Simulation summary

Within r²SCAN+rVV10, a neutral Se vacancy in KSbSe2 in P-1 (Se-rich) is found to have a formation enthalpy of 1.45 eV. Within r2SCAN meta-GGA, As1 Ge1 Nb1 in P4/nmm is found to have a net magnetic moment μ of 0.00 μ_B/atom. Ag2 Al1 Ga1 Te4 in I-4 was studied in HSE06 hybrid DFT, where its enthalpy of formation equals -0.45 eV atom⁻¹. Pb2 S1 Te1 in R-3m was studied in a search for surface states (r²SCAN+rVV10), where its theoretical band gap narrowing due to unoccupied surface states equals 0.00 eV, its theoretical intrusion of filled surface bands into the bulk gap equals 0.00 eV and its theoretical part of the energy gap E_g taken up by surface states equals 0.00 eV. Within HSE06 with spin-orbit coupling, As2 Bi4 Se3 in P-3m1 is found to have a HSE06 band gap including spin–orbit coupling of 0.04 eV and a signed inversion gap at the HSE06 level (positive if normal, negative if inverted) of 0.16 eV. cubic spinel CuIn5S8 was studied in r²SCAN+rVV10, where its bulk modulus B equals 80 GPa. Within r2SCAN meta-GGA, vysotskite (PdS) in P42/m is found to have a bulk modulus B of 124 GPa. Ba1 Ga2 Pt2 in P2_1/c was studied in r2SCAN meta-GGA, where its bulk modulus B equals 79 GPa. Within r2SCAN meta-GGA, CdSnO3 in Pnma is found to have a density of 7.64 g/cc, a formation energy ΔE_cp relative to the most competing phases of 9 meV/atom and a cohesive energy of 4.17 eV atom⁻¹. In experiments on it, the density is 7.615 g/cm³ (perovskite type, X-ray cell volume). Ba2 O7 Sb2 in P-1 was studied in HSE06 hybrid DFT, where its theoretical direct band gap equals 3.50 eV. Ag2 Al1 Ga1 O4 in Pc was studied in HSE06 hybrid DFT, where its theoretical direct band gap equals 2.31 eV, its density equals 5.87 g/cc and its formation energy ΔE_cp relative to the most competing phases equals 46 meV/atom. Zn4ThTi5O16 in Cm was studied in r²SCANh, where its theoretical direct band gap equals 3.43 eV, its theoretical E_g (with SOC) equals 3.20 eV, its density equals 5.50 g/cc and its formation energy ΔE_cp relative to the most competing phases equals 177 meV/atom. TiMnSn4 in P6222 was studied in r2SCAN meta-GGA, where its formation energy of the most stable exchange antisite pair equals 0.44 eV. Gd2 Os1 in P-3m1 was studied in r²SCAN+rVV10, where its maximum on-site magnetic moment equals 7.11 μB, its magnetic polarization J equals 0.00 T, its absolute DOS spin polarization at E_F equals 0.00 % and its FM stabilisation energy against the most favourable competing order equals -32 meV per magnetic atom. The (001) surface plane of Ba1 Bi1 Gd1 O6 Sr1 in P-1 was studied in r²SCAN+rVV10, where its surface energy per unit area equals 1.18 J/m². The (010) surface plane of As3 Ge1 In1 Zn1 in Cm was studied in r2SCAN meta-GGA (remark: on (010), with the saddle 0.14 eV below the gas), where its ΔE‡_diss from NH3(g) (r²SCAN) equals 0.00 eV.